When trigonal Ra₃Si₆O₁₂N₂ (P3̄) is calculated with DFT (r2SCAN), the r2SCAN band gap before spin-orbit correction is 5.04 eV.